Calculated properties

At the PET-OMAD-S+D3(BJ) (machine-learned potential) level, InGaSeTe [R3m] (+3% biaxial strain in the (0001) plane, other dimensions held) shows a strain-induced change in total energy of 14.49 meV per atom and a direction-averaged in-plane stress σ<sub>ip</sub> (positive for tension) of 2.586 GPa.

At the PBE+D3(BJ) level, MoReS<sub>3</sub>Se [P3m1, no. 156] ((0001) in-plane biaxial strain of -1.5%) shows an electronic density of states near the Fermi level (within about 0.2 eV) of 0.331 states/eV per atom, a strain-induced change in total energy of 4.548 meV per atom and a direction-averaged in-plane stress σ<sub>ip</sub> (positive for tension) of -3.075 GPa.